With rev-vdW-DF2, we obtain for the band of the antisymmetric Si-C stretch of CH3 bonded to Si (mixed with the rock of CH3 bonded to Si; one mode per cell) at the reacting site after the step O-H* + SiMe3(NMe2) → O-SiMe3* + HNMe2 on low-cristobalite SiO2(101) (single-silanol coverage: 4.9 nm⁻²) (1.6 nm² cell) (remark: the product may have lower forms) a mean length of the stretching bonds of 1.872 Å.